Calculated properties

Li₃SbO₄ [P2/c, #13] by r²SCAN → average electron effective mass 0.60 mₑ
Rb₂Li₂ZrS₄ [C2/m, #12] by r²SCAN → average electron effective mass 0.68 mₑ
PaOBr [C2/m, #12] by r²SCAN+rVV10 → average electron effective mass 3.60 mₑ
Eu₄OI₆ [P6₃mc, #186] by r²SCAN+rVV10 → average electron effective mass 1.40 mₑ